1. tetragonal IrO2 (P4_2/mnm), W diffusion via vacancies, substitutional on the Ir site, paired with V_Ir: r²SCAN q_Bader(W) at the transition state 3.02 e, magnetic moment of W at the transition state 0.01 Bohr magnetons, transition-state relaxation volume 1.5 Å³, closest W-O contact in the saddle-point configuration 1.82 Å
2. clean (0001) surface of ruthenium, reaction Ru(cymene)(chd) → Ru(cymene)* + chd* (Ru(cymene)(chd) = (1,3-cyclohexadiene)(p-cymene)ruthenium), lateral cell area: 1.01 nm²: rev-vdW-DF2//r²SCAN+rVV10 (remark: r2SCAN+rVV10 missed its lab check on barriers; a higher saddle may lie on the way; crowded by its periodic images) E_TS − E(separated reactants) -2.21 eV, greatest barrier out of a local minimum on the reaction path 0.80 eV